Within r²SCAN, a Hf$_2$N$_4$NbTi(100) slab (I$\bar{4}$m2, tetragonal) (8.8 Å film) is found to have a work function Φ of 2.42 eV.